Simulation summary

BaMn3(P2O7)2 (space group P2_1/c, monoclinic)
functional: r2SCAN+U
remark: the magnetic order is undecided
magnetization M: 0.23 μB/atom

MgZnHfS4 (space group P4122)
functional: r2SCAN+rVV10
magnetization M: 0.00 μB/atom

SrLa2TaS6Cl (space group P21)
functional: DD-r2SCANH with spin-orbit coupling
calculated E_gap: 3.00 eV

LaTa2O6 (space group R32)
functional: r2SCAN
magnetization M: 0.00 μB/atom

Hf2N2Te (space group P2_1/m, monoclinic), H at an interstitial site
functional: the study of a defect (r2SCAN+rVV10, against HSE06's band edges)
defect formation enthalpy at mid-gap E_F under the growth conditions most favourable to the defect: 1.63 eV

Cu2MgSiTe4 (space group Pc, monoclinic), H at an interstitial site
functional: the study of a defect (r2SCAN+rVV10, against HSE06's band edges)
defect formation enthalpy at mid-gap E_F under the growth conditions most favourable to the defect: 1.43 eV

ZnBeO2 (space group I-42d, tetragonal)
functional: HSE06
calculated minimum vertical gap between the valence and conduction bands: 4.61 eV
ρ: 4.92 g/cm^3
energy above the convex hull of competing phases: 55 meV per atom

alpha-quartz SiO2
functional: DD-r2SCANH
smallest vertical gap relative to the band gap E_g, both from DD-r2SCANH: 0.31 eV

NaFe(CO3)(SeO3) (space group R3, rhombohedral), (10-17) slab
functional: r2SCAN+U
γ_surf: 0.31 J m-2

pseudowollastonite-type SrSiO3, F replacing O
functional: the study of a defect in HSE06 (with r2SCAN's lattice and size correction)
HSE06 donor transition level of the dopant below the conduction-band minimum: 1.54 eV
HSE06 defect acceptor level above the VBM: 4.88 eV
HSE06 ionization energy of the deepest defect level, measured from the nearer band edge: 1.54 eV

Cd3S2Cl2 (space group I2_13, cubic)
functional: HSE06
calculated E_gap: 3.38 eV

KNb3Mo2O14 (space group R-3m, rhombohedral), (0001) slab
functional: r2SCAN
IP: 6.33 eV

LiBi3SiO7 (space group P6_3, hexagonal), (11-20) slab
functional: r2SCAN
IP: 5.16 eV

B13C3N12 (space group P-3m1, trigonal)
functional: HSE06
calculated E_gap: 1.63 eV

Ca3GaO (space group Pm-3m, cubic), (2 1 1) slab
functional: PBEsol
γ_surf: 0.90 J m-2

Rb2NaVSe4 (space group Fddd, orthorhombic)
functional: r2SCAN+rVV10
magnetization M: 0.00 μB/atom

Ni2SiO4 olivine
functional: r2SCAN+U
ρ: 4.89 g/cm^3
energy above the convex hull of competing phases: -8 meV per atom
lab value: density 4.917 g/cm³ (olivine, X-ray density)

PbLaBi10OSe8 (space group Cm)
functional: r2SCAN+rVV10
ρ: 8.09 g/cm^3
energy above the convex hull of competing phases: 73 meV per atom
cohesive energy: 3.33 eV atom⁻¹
N(E_F): 0.16 per eV per atom

NaCa7Cu6O12Cl4 (space group Amm2)
functional: r2SCAN+rVV10
shear modulus μ: 55 GPa
Young modulus: 137 GPa

InGaTeO6 (space group P-31c, trigonal), (2-1-14) slab
functional: r2SCAN
γ_surf: 1.33 J m-2

Ni13Pd2 (space group P-1, triclinic), (1 1 0) slab
functional: r2SCAN
γ_surf: 2.02 J m-2

MgInSbTe (space group I2_12_12_1, orthorhombic)
functional: r2SCAN+rVV10
magnetization M: 0.00 μB/atom

Yb4ZrN4 (space group C2/m, monoclinic)
functional: r2SCAN
E_f: -1.57 eV atom⁻¹

MgMnSc4Te8 (space group F-43m, cubic)
functional: r2SCAN
E_f: -1.26 eV atom⁻¹